Calculated properties

Calculations on K2MoOCl5 (Pnma) with r²SCAN+U+rVV10 shifted to the HSE06 gap yield a long-wavelength index of refraction of 1.89, an electronic dielectric constant of 3.57, a real part of the complex refractive index at 589 nm of 1.96, a static electronic birefringence of 0.011, a refractive-index anisotropy at 589 nm of 0.011 and an Abbe number (ν_d) of 14.
With r²SCAN+U shifted to the HSE06 gap, we obtain for Ca2NiPaO6 (C2/m) a long-wavelength index of refraction of 2.19, an electronic dielectric constant of 4.78, a real part of the complex refractive index at 589 nm of 2.33, a static electronic birefringence of 0.191, a refractive-index anisotropy at 589 nm of 0.289 and a photon energy hν at the 1 per micron onset of direct absorption of 2.51 eV.
Calculations on Ca2MgI6 (P-31m) with r²SCAN+rVV10 shifted to the HSE06 gap yield a long-wavelength index of refraction of 1.98, an electronic dielectric constant of 3.91, a real part of the complex refractive index at 589 nm of 2.04, a static electronic birefringence of 0.028, a refractive-index anisotropy at 589 nm of 0.033 and an Abbe number (ν_d) of 23.
Calculations on CuHgSCl (Pbam) with r²SCAN+rVV10 shifted to the HSE06 gap yield a long-wavelength index of refraction of 2.42, an electronic dielectric constant of 5.88, a real part of the complex refractive index at 589 nm of 2.69, a static electronic birefringence of 0.271, a refractive-index anisotropy at 589 nm of 0.539 and a photon energy hν at the 1 per micron onset of direct absorption of 2.14 eV.